DFT results

At the r²SCAN ΔSCF on r²SCAN+rVV10 geometries level, an F atom (in F4P; bonded to P; F-P 1.55 Å; one of 2 alike) of reacted PF5 (split into F4HOP (with OH from the slab, with no bond to the surface) and F (on Al)) on hydroxylated α-Al2O3(0001), with 15.3 bridging OH per nm² (coverage 0.73 per nm²) (remark: its lab check passed, but had no case like this; other products may be lower) shows a F 1s BE (vs. E$_{vac}$ of the adsorbate-free surface, one-point calibration to experiment) of 692.69 eV.

According to PBEsol ΔSCF on r²SCAN+rVV10 geometries, an F atom (in F4H3MoN2; bonded to Mo; accepting an H bond from N) of the adsorbed product of the step N-MoF5* + N2H4 → N-MoF4(NHNH2)* + HF (earlier: MoF6 binds at N-H and loses F as HF) on β-Si$_3$N$_4$(0001) slab terminated by 6.0 NH$_2$ and 6.0 NH per square nanometer of surface (coverage = 0.67/nm2) (remark: its lab check passed, but had no case like this; the product may have lower forms) has a F 1s BE (vs. E$_{vac}$ of the adsorbate-free surface, one-point calibration to experiment) of 687.19 eV.

According to HSE06 ΔSCF on r²SCAN+rVV10 geometries, an F atom (bonded to Si of the surface) of reacted NF3 (split into CH3F2N (with CH3 from the slab, with no bond to the surface) and F (on Si)) on trimethylsilylated α-cristobalite SiO$_2$(101) (2.4 OSiMe3/nm², 2.4 OH/nm²) (coverage = 0.61/nm2) (remark: its lab check passed, but had no case like this; one of several forms of this termination; other products may be lower) has a F 1s BE (vs. E$_{vac}$ of the adsorbate-free surface, one-point calibration to experiment) of 690.92 eV.

At the HSE06 ΔSCF on r²SCAN+rVV10 geometries level, an F atom (bonded to Ta, and to Si of the surface) of intact adsorbed TaF5 on bare Si(100), with buckled dimers (p(2×2)) (coverage 0.85 per nm²) (remark: its lab check passed, but had no case like this; partly dissociated, with a bond stretched by over 18%) shows a F 1s BE (vs. E$_{vac}$ of the adsorbate-free surface, one-point calibration to experiment) of 691.18 eV.

At the r²SCAN ΔSCF on r²SCAN+rVV10 geometries level, an F atom (in C2F3O2; bonded to C; one of 3 alike) of reacted CF3COOH (split into C2F3O2 (on Hf) and H (on O)) on hydroxylated m-HfO$_2$($\bar{1}$11) slab with 2.3 singly coordinated and 2.3 bridge-bonded OH groups per nm² of surface (coverage = 0.76/nm2) (remark: its lab check passed, but had no case like this; other products may be lower) shows a F 1s BE (vs. E$_{vac}$ of the adsorbate-free surface, one-point calibration to experiment) of 693.55 eV.

According to PBEsol ΔSCF on r²SCAN+rVV10 geometries, an F atom (bonded to 3 Ru of the surface) of the adsorbed product of the step WF6 → WF5* + F* on bare Ru(0001) (coverage 0.99 per nm²) (remark: its lab check passed, but had no case like this; the product may have lower forms) has a F 1s BE (vs. E$_F$, one-point calibration to experiment) of 683.27 eV.

At the r²SCAN ΔSCF on r²SCAN+rVV10 geometries level, an F atom (bonded to C; one of 6 alike) of intact adsorbed hexafluoroacetylacetone (enol) on uncovered (111) face of iridium (coverage = 0.98/nm2) (remark: its lab check passed, but had no case like this) shows a F 1s BE (vs. E$_F$, one-point calibration to experiment) of 686.89 eV.

At the RPBE ΔSCF on r²SCAN+rVV10 geometries level, an F atom (in F5Mo; bonded to Mo, and to Al of the surface; F-Mo 2.20 Å, F-surface Al 1.83 Å; one of 2 alike) of reacted MoF6 (split into F5Mo (on Al and Ru) and F (on Al and Ru)) on bare RuAl(110) (coverage 1.00 per nm²) (remark: its lab check passed, but had no case like this; other products may be lower) shows a F 1s BE (vs. E$_F$, one-point calibration to experiment) of 684.40 eV.